{"formula": "NiCaGe₃", "sg": "I4mm", "case": "(100) facet, without spin polarization", "xc": "DFT-r2SCAN", "surface energy σ [J m⁻²]": 0.81}
{"formula": "AlCoLa", "sg": "Pnma", "case": "(112) facet", "xc": "DFT-r2SCAN", "remark": "perhaps lowered by a distortion", "surface energy σ [J m⁻²]": 0.93}
{"formula": "Sc₅Se₆S₂", "sg": "P2₁", "case": "(010) facet", "xc": "r2SCAN+rVV10", "surface energy σ [J m⁻²]": 0.49}
{"formula": "CuYSe₂", "sg": "P3m1", "case": "(11-20) facet", "xc": "DFT-r2SCAN", "surface energy σ [J m⁻²]": 0.65}
{"formula": "Pb₃LiSiSe₄I₃", "sg": "P6₃", "case": "(11-20) facet", "xc": "DFT-r2SCAN", "surface energy σ [J m⁻²]": 0.19}
{"formula": "Rb2Cu2ZrTe4", "sg": "C222", "case": "(021) surface", "xc": "r2SCAN+rVV10", "surface energy σ [J m⁻²]": 0.46}
{"formula": "CO₂TeF₆", "sg": "P2/m", "case": "(10-1) facet", "xc": "r2SCAN+rVV10", "surface energy σ [J m⁻²]": 0.11}
{"formula": "WO₂", "sg": "Pbcn", "case": "(001) facet", "xc": "r2SCAN+U", "surface energy σ [J m⁻²]": 1.43}
{"formula": "NiSr₂O₄", "sg": "Pnma", "case": "(101) facet", "xc": "DFT-r2SCAN", "remark": "may be polar", "surface energy σ [J m⁻²]": 0.74}
{"formula": "LuHfTaNbC4", "sg": "P2/m", "case": "(111) surface", "xc": "DFT-r2SCAN", "surface energy σ [J m⁻²]": 1.56}
{"formula": "As₂P₂S₇", "sg": "P2₁/c", "case": "(110) facet", "xc": "r2SCAN+rVV10", "surface energy σ [J m⁻²]": 0.18}
{"formula": "AgTaO3", "sg": "R-3c", "case": "(10-14) surface", "xc": "r2SCAN+rVV10", "surface energy σ [J m⁻²]": 1.28}
{"formula": "PtNi₃Mg₂", "sg": "Cmcm", "case": "(011) facet", "xc": "DFT-r2SCAN", "surface energy σ [J m⁻²]": 1.62}
{"formula": "(CO2)2(SO3)", "sg": "C2", "case": "(013) surface", "xc": "r2SCAN+rVV10", "surface energy σ [J m⁻²]": 0.11}
{"formula": "SnBeCu₂Te₄", "sg": "I-4", "case": "(121) facet", "xc": "r2SCAN+rVV10", "remark": "may be polar", "surface energy σ [J m⁻²]": 0.58}
{"formula": "ZnMg₁₅O₁₆", "sg": "Im-3m", "case": "(310) facet", "xc": "r2SCAN+rVV10", "surface energy σ [J m⁻²]": 1.77}